Computed values

formula & space group & case & functional & remark & result \\
\hline
(010) monoclinic AsIn$_{3}$NSb surface & Cm, #8 & d$_{slab}$ = 6.1 Å & DFT-HSE06 & - & calculated minimum vertical band gap 1.191 eV \\
CaCoNiGe2 & I-4m2 & - & DFT-r2SCAN & - & electronic density of states near the Fermi level (within about 0.2 eV) 0.439 states/eV per atom; spin polarization near the Fermi level 16.26 %; highest spin moment of any atom 1.071 μB \\
orthorhombic Ge$_{2}$NbTaV & Pmc2$_{1}$, #26 & - & DFT-PBEsol & - & electronic density of states near the Fermi level (within about 0.4 eV) 0.683 states/eV per atom; formation energy referenced to the P4/mbm phases of TaNb$_{2}$Ge$_{2}$ and TaV$_{2}$Ge$_{2}$ 17.55 meV/atom \\
W2AlGaSe8 & Cm & - & PET-OMat-S+D3(BJ) (machine-learned potential) & - & bulk elastic modulus 60 GPa \\
BaCa3Sb2O & I4mm & - & HLE16 & - & calculated energy band gap 1.40 eV \\
rhombohedral Cl$_{6}$K$_{2}$NaY & R$\bar{3}$, #148 & - & DFT-PBEsol & - & Hill-averaged shear modulus G$_{H}$ 5.34 GPa; isotropic Young's modulus in the Voigt–Reuss–Hill (VRH) scheme 14.61 GPa; c$_{11}$ 31.90 GPa; c$_{12}$ 17.78 GPa; c$_{13}$ 12.59 GPa; c$_{33}$ 21.90 GPa \\
monoclinic Ag$_{5}$Al$_{9}$Ca$_{6}$Pd & Cm, #8 & closely spaced impurity pair & PET-OMat-S (machine-learned potential) & - & pair interaction energy (negative = attractive) 0.004 eV \\
CaBi2TiO6 & R3 & Sb substituting for Bi (3-fold site), 1 in 6 & M06-2X & - & calculated largest energy gap near the Fermi level 6.972 eV; calculated ε(lowest unoccupied) − ε(highest occupied) 6.972 eV \\
tetragonal Be$_{4}$LiNa$_{3}$Sb$_{4}$ & I4mm, #107 & - & DFT-HSE06 & - & formation energy referenced to the P4/nmm phases of NaBeSb and LiBeSb 9.249 meV/atom \\
Ni5Si & Cmmm & - & LDA+SOC & - & net magnetization 0.00 Bohr magnetons per atom \\
Ce2Br5 & P21/m & (001) surface, 13.4 Å film & MS1 & - & highest spin moment of any atom 1.201 μB \\
triclinic Ba$_{2}$LaO$_{6}$Ru & P$\bar{1}$, #2 & neutral O vacancy defect (site 3 of 3), 30-atom cell, chemical potentials of the pure elements & DFT-PBEsol & not the ground state & defect formation energy 3.90 eV \\